First-principles data

Crystal & Case & Method & Remark & Initial-state Ga 1s binding-energy shift (relative to its element's mean in the defect-free film) [eV] & Initial-state Ga 1s binding-energy shift (relative to the same atom without the defect) [eV] \\
\hline
low-density amorphous InGaZnO$_{4}$ (5.24 g/cm³) & Ga atom (bonded to 4 O; 3.96 Å from the defect) at interstitial H (charge -1; as H on metal; nearest metals In at 1.9 Å, In at 2.1 Å, Ga at 3.1 Å, Zn at 3.3 Å and Zn at 3.5 Å) & r2SCAN meta-GGA & not checked against measurements; a learned potential made the glass; usually not the lowest form at this charge; without the cell's charged background, about 0.2 eV higher per unit of positive charge; with the core hole its sign may differ & 0.09 & 0.08 \\